{"formula": "MoTcBr7", "sg": "C2/m", "xc": "r2SCAN+rVV10", "V/N [Å³ per atom]": 28}
{"formula": "Lu8Zr2V2Mo3Fe15", "sg": "R-3m", "xc": "r2SCAN meta-GGA", "decomposition energy ΔEd (compound minus competing phases) [meV atom⁻¹]": 57, "DOS at EF [per eV per atom]": 0.50}
{"formula": "Cu3ZrO4", "sg": "P1", "xc": "r2SCAN meta-GGA", "largest atom-resolved magnetic moment [μ_B]": 0.60, "saturation magnetisation μ_0M_s [T]": 0.02, "magnitude of the spin polarization at the Fermi level [%]": 2, "min(E_non-FM) − EFM [meV per magnetic atom]": -36}
{"formula": "RhO2", "sg": "P-3m1", "xc": "r2SCAN+rVV10", "remark": "the magnetic order is undecided", "magnetization M [μB/atom]": 0.0}
{"formula": "C26H26O2N10S14", "sg": "P-1", "case": "(011) face", "xc": "r2SCAN+D4", "surface formation energy [J/m2]": 0.1}
{"formula": "Na5Ni5Al8O24", "sg": "Amm2", "xc": "r2SCAN meta-GGA", "modulus of rigidity [GPa]": 50, "E [GPa]": 130}
{"formula": "Y3SiH4", "sg": "P4/mmm", "xc": "r2SCAN meta-GGA", "remark": "the crystal is unstable", "decomposition energy per H2 released [eV per molecule]": 1.31}
{"formula": "NiPtGeO5", "sg": "Cc", "xc": "r2SCAN+U", "largest atom-resolved magnetic moment [μ_B]": 1.65, "min(E_non-FM) − EFM [meV per magnetic atom]": -1}